| Compound | Case | Theory | Remark | System potential energy measured from that of the unperturbed target and the free projectile [eV] |
|---|---|---|---|---|
| initially bare monoclinic HfO2(-111), after adding 10.7 HF per nm² | one impact of a neutral 25 eV Ar atom, normal incidence, impact line 1.26 Å from a H atom 0.3 Å below the top and 1.79 Å from a F atom 0.2 Å below the top, slab at 0 K, at peak force on the projectile | RPBE on r2SCAN geometries | not checked against measurements; one trajectory, not a mean | 10.66 |
| Si(100)-(2×1) surface with all dimers doubly occupied by Br (one per dimer atom) | one impact of a neutral 75 eV Ar atom, normal incidence at 0 K, aimed 0.1 Å off the highest Si, the path missing an Br 2.1 Å above the top by 0.77 Å and a top-level Si by 0.10 Å, when the force on the projectile is largest | r2SCAN+rVV10 on r2SCAN geometries | not checked against measurements; one trajectory, not a mean | 34.97 |
| structurally rearranged amorphous Si3N4 surface bearing NH2 and NH groups | one impact of a neutral 50 eV Ar atom, impact at θi = 75°, aimed 0.93 Å off H lying 0.8 Å below the top and 1.55 Å off N lying 1.4 Å below the top, slab held at 0 K, at the moment of strongest force on the projectile | RPBE on r2SCAN geometries | not checked against measurements; one trajectory, not a mean; a learned potential made the glass | 5.72 |
| uncovered Mo(110) substrate | one impact of a neutral 25 eV Ne atom, perpendicular impact, aimed 0.87 Å laterally from a surface Mo at the very top and 0.84 Å from a deeper Mo 2.1 Å beneath the top, 0 K slab, at the instant of greatest force on the projectile | DFT (r2SCAN) | not checked against measurements; one trajectory, not a mean | 15.87 |
| pristine TiN(100) | one impact of a neutral 35 eV Ar atom, impinging along the normal, 0.1 Å off the middle of the widest gap between top atoms, lateral distances 1.40 Å and 1.58 Å to two N atoms at the top, 0 K slab, when the force on the projectile peaks | DFT (r2SCAN) | not checked against measurements; one trajectory, not a mean | 16.80 |
| free monolayer of h-BN | one impact of a neutral 25 eV Xe atom, incident along the normal, aimed at a point 0.1 Å from the highest B atom, on a line that passes 0.10 Å from B at the top and 1.38 Å from N at the top, slab at 0 K, at the moment of the greatest force on the projectile | RPBE on r2SCAN geometries | not checked against measurements; one trajectory, not a mean | 8.74 |
| amorphous SiO2 grafted with 4.1 Si-CH3 per nm² | one impact of a neutral 15 eV Ar atom, incident along the normal, on a line that passes 0.98 Å from H 1.2 Å above the top and 1.54 Å from H 1.4 Å above the top, slab at 0 K, at the moment of the greatest force on the projectile | PBEsol on r2SCAN geometries | not checked against measurements; one trajectory, not a mean; a learned potential made the glass | 5.06 |
| bare (0001) surface of α-Al2O3 | one impact of a neutral 25 eV Ar atom, incident along the normal, on a line that passes 0.74 Å from O 0.1 Å below the top and 1.36 Å from Al at the top, slab at 0 K, at the moment of the greatest force on the projectile | r2SCAN+rVV10 on r2SCAN geometries | not checked against measurements; one trajectory, not a mean | 10.83 |
| Si0.5Ge0.5(100)-(2×1), with one Cl on each dimer atom | one impact of a neutral 25 eV H atom, incident along the normal, aimed at a point 0.1 Å from the highest Si atom, on a line that passes 0.64 Å from Cl 1.9 Å above the top and 0.10 Å from Si at the top, slab at 0 K, at the moment of the greatest force on the projectile | r2SCAN+rVV10 on r2SCAN geometries | not checked against measurements; one trajectory, not a mean | 9.15 |
| clean amorphous InGaZnO4 surface | one impact of a neutral 25 eV Ar atom, incident along the surface normal, impact point 0.1 Å from the centre of the widest gap among the topmost atoms, path 1.13 Å from O at 1.8 Å below the top and 1.83 Å from Zn at 2.4 Å below the top, substrate at 0 K, snapshot at maximum force on the projectile | RPBE on r2SCAN geometries | not checked against measurements; one trajectory, not a mean; a learned potential made the glass | 14.66 |
| uncovered W(100) substrate | one impact of a neutral 25 eV He atom, θ = 0°, trajectory passing 1.21 Å from one outermost W and 1.58 Å from a second outermost W, substrate at 0 K, snapshot at the projectile's peak force | DFT (r2SCAN) | not checked against measurements; one trajectory, not a mean | 21.23 |
| freestanding 1LG | one impact of a neutral 25 eV Kr atom, incident along the normal, aimed at a point 0.1 Å from the highest C atom, on a line that passes 0.10 Å from C at the top and 1.36 Å from C at the top, slab at 0 K, at the moment of the greatest force on the projectile | DFT (r2SCAN) | not checked against measurements; one trajectory, not a mean | 10.29 |
| pristine MgO(100) | one impact of a neutral 25 eV H atom, incident along the normal, on a line that passes 1.09 Å from O at the top and 1.11 Å from Mg at the top, slab at 0 K, at the moment of the greatest force on the projectile | DFT (r2SCAN) | not checked against measurements; one trajectory, not a mean | 16.90 |